Task: estimate the HSE06 on r2SCAN+rVV10 geometries result for a parallel bilayer of BN in Ab Bc stacking (under a vertical pressure of 0.5 GPa, sites lettered from the bottom, anions in capitals) (remark: not checked against measurements; the conduction edge is a shallow state that may depend on the vacuum's width).
Answer: E_CBM(Γ) − E_vac (top side) -0.744 eV, layer 1 contribution to the CBM (layers counted from the bottom) 42 % and layer 2 contribution to the CBM (layers counted from the bottom) 58 %

Task: estimate the r2SCAN+rVV10//rev-vdW-DF2 result for N(CH3)3 loss from AlH3(N(CH3)3)* to give AlH3* + N(CH3)3* on rhodium (111) (remark: the same calculation in rev-vdW-DF2 missed its lab check; it probably has a faster way to split; the slab's lower magnetic state isn't used).
Answer: activation energy (E_a) relative to the adsorbed reactant state 1.61 eV and apparent activation barrier, referenced to the gas-phase reactant -3.04 eV

Task: estimate the PBEsol on HSE06 geometries result for a lanthanum-for-zirconium substitution (La_Zr) in monoclinic zirconia [P2_1/c] (charge +2, spin 3/2, about C1 symmetry, nucleus: Zr with 7 O at 2.01 to 2.35 Å, 6.66 Å from the atom with the most spin) (remark: a lower, rearranged state exists).
Answer: C_Q(⁹¹Zr) -42.8 MHz and ∫(ρ↑ − ρ↓) dV over the atom's Voronoi cell -0.010 electrons

Q: What does r2SCAN+rVV10 give for one Kr atom in SiO2 in a low-density amorphous state (single-cell bottleneck in a ring containing 8 silicon and 8 oxygen atoms, center-to-nearest-atom distance 2.72 Å in the pristine glass, closest approach 2.95 Å between Kr and O) (remark: the glass is a bond-switching model)?
A: The jump distance is 5.4 Å, the maximum host-atom displacement between the endpoints of the migration step is 0.1 Å, the ΔE‡ for that one hop from the shallower to the deeper site (coarser settings) is 0.43 eV and the ΔE‡ for that one hop from the deeper to the shallower site (coarser settings) is 0.45 eV.